First-principles data

With detailed balance with unit sticking on optB88-vdW//rev-vdW-DF2, we obtain for cyclo-[CH2CH2CH2CH2CH2] on Al-terminated Al3Ti(110) (remark: the same calculation in rev-vdW-DF2 missed its lab check on binding energies) a log10 of the rate constant for desorption in s⁻¹ at 200 °C of 11.1, a log10 of the rate constant for desorption in s⁻¹ at 300 °C of 11.8 and a log10 of the rate constant for desorption in s⁻¹ at 400 °C of 12.3. With r²SCAN+rVV10, we obtain for the band of the bend of CH bonded to two C (the 5th highest in wavenumber of 6 such; one mode per cell) at the reacting site after the step O-H* + SiPh(OMe)3 → O-SiPh(OMe)2* + MeOH on amorphous SiO2 with 4.1 OH/nm² (lateral cell size 1.5 nm²) (remark: not checked against measurements; one small patch, and a learned potential made the glass; the product may have lower forms) an absolute IR intensity A per cell (E-field perpendicular to the surface) of 0.2 km/mol.